Simulation summary

formula, system, theory, remark, result
the aqueous cleavage of the Si-O bond of Si(OH)2F-OSiH3 (a cluster model of SiO2) by F⁻, "3 further explicit waters, etchant at 1 mol/L, associative path", LC-ωPBE-D3(BJ)/SMD//B3LYP-D4, this method missed its lab check, Gibbs free energy barrier at 25 °C (largest rise from the reactants or any preceding minimum) 72.5 kJ mol⁻¹; base-10 logarithm of the per-bond Eyring rate in s⁻¹ at 25 °C and an etchant concentration of 1 mol L⁻¹ 0.1
aqueous cleavage of the Si-O bond of Si(CH3)3-OSi(OH)3 (a cluster model of a silylated oxide or low-k film) by F⁻ with NH4⁺, "explicit solvation by 3 extra waters, 1 molar etchant in preassociated form, associative channel", ωB97M-V/SMD//B3LYP-D4, this method missed its lab check, Gibbs free energy barrier at 25 °C (largest rise from the reactants or any preceding minimum) 85.8 kJ mol⁻¹; log10 of the per-bond transition state theory rate in s⁻¹ at 25 °C with 1 M preformed etchant complex -2.2
aqueous cleavage of the Ge-O bond of Ge(OH)3-OSiH3 (a cluster model of SiGe's oxide) by H2O2 (keeping its O-O bond), "with 3 extra explicit water molecules and 1 M etchant, via an associative route other than the lowest route identified", r²SCAN-D4/SMD//B3LYP-D4, this method missed its lab check, Gibbs free energy barrier at 25 °C (largest rise from the reactants or any preceding minimum) 53.9 kJ mol⁻¹
the aqueous cleavage of the Ge-O bond of Ge(OH)3-OSi(OH)3 (a cluster model of SiGe's oxide) by HF with H3O⁺, "3 further explicit waters, etchant at 1 mol/L, its parts already together, associative path", ωB97M-V/SMD//B3LYP-D4, this method missed its lab check, Gibbs free energy barrier at 25 °C (largest rise from the reactants or any preceding minimum) 30.8 kJ mol⁻¹; log10 of the per-bond transition state theory rate in s⁻¹ at 25 °C with 1 M preformed etchant complex 7.4
aqueous oxidation of the Si-C bond of Si(OH)3-CH3 (a cluster model of a low-k organosilicate) by peracetic acid, "3 more waters included explicitly, 1 mol dm⁻³ etchant, oxidation proceeds stepwise", LC-ωPBE-D3(BJ)/SMD//B3LYP-D4, this method missed its lab check, Gibbs free energy barrier at 25 °C (largest rise from the reactants or any preceding minimum) 180.7 kJ mol⁻¹; base-10 logarithm of the per-bond Eyring rate in s⁻¹ at 25 °C and an etchant concentration of 1 mol L⁻¹ -18.9
hydrolysis of the In–N bond in the InN cluster model InCl₂(H₂O)-NH₂ by H2O in aqueous solution, "extra explicit H2O: 3, medium: pure water, reaction: hydrolysis", ωB97M-V/SMD//B3LYP-D4, "this method missed its lab check; the metal has fewer neighbors than in many solids, so may react far more easily than its film; the metal may hold too few waters; ωB97M-V's barriers on metals are below measured ones", Gibbs free energy barrier at 25 °C (largest rise from the reactants or any preceding minimum) 52.8 kJ mol⁻¹; log10 of the pseudo-first-order Eyring rate constant per bond in s⁻¹ at 25 °C in pure water 3.5
the aqueous cleavage of the Ta-N bond of TaO(OH)2-NHTaO(OH)2 (a cluster model of the oxidised surface of a nitride of Ta) by H3PO4, "3 further explicit waters, etchant at 1 mol/L, an alternative to the lowest path found, a path on which the metal first binds the new group", LC-ωPBE-D3(BJ)/SMD//B3LYP-D4, "this method missed its lab check; the metal has fewer neighbors than in many solids, so may react far more easily than its film; the metal may hold too few waters; ωB97M-V's barriers on metals are below measured ones; forms with a further bridge, which can be much lower, were left out", Gibbs free energy barrier at 25 °C (largest rise from the reactants or any preceding minimum) 74.1 kJ mol⁻¹
reaction of H₂O₂ with Si(OH)₃–OSiH₃ (model compound for SiO₂) in water that cleaves the Si–O linkage but not the reagent's O–O bond, "with 3 extra explicit water molecules and 1 M etchant, via an associative route", ωB97M-V/C-PCM//B3LYP-D4, this method missed its lab check, Gibbs free energy barrier at 25 °C (largest rise from the reactants or any preceding minimum) 88.4 kJ mol⁻¹; base-10 logarithm of the per-bond Eyring rate in s⁻¹ at 25 °C and an etchant concentration of 1 mol L⁻¹ -2.7